When YV5Co3 (Pmm2) is calculated with DFT (r2SCAN), the ρ is 6.77 g/cm^3, the E_compound − E_competing phases is 37 meV/atom, the atomisation energy per atom is 4.74 eV per atom and the total density of states (TDOS) at E_F is 0.58 per eV per atom.
When AlScPdTe5 (P3m1) is calculated with r²SCAN+rVV10, the ρ is 5.83 g/cm^3, the E_compound − E_competing phases is 49 meV/atom and the atomisation energy per atom is 3.81 eV per atom.
We ran DFT (r2SCAN) on Ir2Ag2O5 (Cmcm) and found that its ρ is 10.15 g/cm^3, its E_compound − E_competing phases is 164 meV/atom and its atomisation energy per atom is 4.32 eV per atom.
We ran DFT (r2SCAN) on Ni3Hf2Si4 (Cmce) and found that its ρ is 8.98 g/cm^3, its E_compound − E_competing phases is -4 meV/atom, its atomisation energy per atom is 5.80 eV per atom and its total density of states (TDOS) at E_F is 0.33 per eV per atom.
When ordered CoSn0.5Ge0.5 (P-6m2) is calculated with DFT (r2SCAN), the ρ is 8.53 g/cm^3, the E_compound − E_competing phases is 176 meV/atom, the atomisation energy per atom is 4.02 eV per atom and the total density of states (TDOS) at E_F is 0.59 per eV per atom.
We ran DFT (PBEsol) on HfTa2W2B4C3 (P-6m2) and found that its ρ is 13.68 g/cm^3, its E_compound − E_competing phases is 40 meV/atom and its total density of states (TDOS) at E_F is 0.09 per eV per atom.
When Mg4Cu3Zn11 (P-1) is calculated with DFT (r2SCAN), the ρ is 6.26 g/cm^3, the atomisation energy per atom is 2.08 eV per atom and the total density of states (TDOS) at E_F is 0.223 per eV per atom.
We ran DFT (r2SCAN) on HfZnF6 (I4/m) (spin polarisation off) and found that its ρ is 4.72 g/cm^3 and its atomisation energy per atom is 4.99 eV per atom.
When Sr5GeP2 (C2/c) is calculated with DFT (r2SCAN), the ρ is 3.69 g/cm^3, the E_compound − E_competing phases is -1 meV/atom and the atomisation energy per atom is 3.48 eV per atom.
We ran r²SCAN+rVV10 on Al2TeSe (P63mc) and found that its ρ is 3.85 g/cm^3, its E_compound − E_competing phases is 49 meV/atom and its atomisation energy per atom is 3.77 eV per atom.
We ran r²SCAN+rVV10 on HgNaAs (P-62m) and found that its ρ is 7.45 g/cm^3, its E_compound − E_competing phases is 49 meV/atom, its atomisation energy per atom is 1.94 eV per atom and its total density of states (TDOS) at E_F is 0.22 per eV per atom.
We ran r²SCAN+rVV10 on Mo5CrTe8 (P1) and found that its ρ is 7.17 g/cm^3, its E_compound − E_competing phases is 56 meV/atom, its atomisation energy per atom is 4.10 eV per atom and its total density of states (TDOS) at E_F is 0.26 per eV per atom.
When ReTaB (Cmcm) is calculated with DFT (r2SCAN), the ρ is 16.89 g/cm^3, the E_compound − E_competing phases is 88 meV/atom, the atomisation energy per atom is 7.79 eV per atom and the total density of states (TDOS) at E_F is 0.52 per eV per atom.
When Ta2TiO7 (P-1) is calculated with r²SCAN+rVV10, the ρ is 7.57 g/cm^3, the E_compound − E_competing phases is 30 meV/atom and the atomisation energy per atom is 7.33 eV per atom.
When Ti2Zn2O5 (Pmn2_1) is calculated with r²SCAN+U, the ρ is 5.04 g/cm^3 and the E_compound − E_competing phases is 94 meV/atom.
When PtSc2S4 (P-1) is calculated with r²SCAN+rVV10, the ρ is 4.84 g/cm^3 and the atomisation energy per atom is 5.45 eV per atom.
We ran r²SCAN+U+rVV10 on TiBiSiO5 (C2/c) and found that its ρ is 6.28 g/cm^3 and its E_compound − E_competing phases is 109 meV/atom.
We ran DFT (r2SCAN) on Co6WGe (Fm-3m) and found that its ρ is 11.14 g/cm^3, its E_compound − E_competing phases is 206 meV/atom, its atomisation energy per atom is 4.85 eV per atom and its total density of states (TDOS) at E_F is 0.95 per eV per atom.
We ran DFT (r2SCAN) on RhGaF6 (P2_1/c) and found that its ρ is 4.98 g/cm^3, its E_compound − E_competing phases is 34 meV/atom and its atomisation energy per atom is 4.02 eV per atom.
When Sn2C (C2/m) is calculated with DFT (r2SCAN), the ρ is 4.89 g/cm^3, the E_compound − E_competing phases is 145 meV/atom, the atomisation energy per atom is 4.57 eV per atom and the total density of states (TDOS) at E_F is 0.40 per eV per atom.
We ran DFT (r2SCAN) on Cr3Ni2C (P4132) and found that its ρ is 7.34 g/cm^3, its E_compound − E_competing phases is 72 meV/atom, its atomisation energy per atom is 4.49 eV per atom and its total density of states (TDOS) at E_F is 0.84 per eV per atom.
When LiC2F14P (P-1) is calculated with r²SCAN+rVV10, the ρ is 2.51 g/cm^3, the E_compound − E_competing phases is 29 meV/atom and the atomisation energy per atom is 4.27 eV per atom.
When Ta4Si (P-1) is calculated with DFT (r2SCAN), the ρ is 14.54 g/cm^3, the E_compound − E_competing phases is 62 meV/atom, the atomisation energy per atom is 7.62 eV per atom and the total density of states (TDOS) at E_F is 0.61 per eV per atom.
When RuMnLa2P2O2 (P-4m2) is calculated with DFT (r2SCAN), the ρ is 6.30 g/cm^3, the E_compound − E_competing phases is 77 meV/atom, the atomisation energy per atom is 5.90 eV per atom and the total density of states (TDOS) at E_F is 0.24 per eV per atom.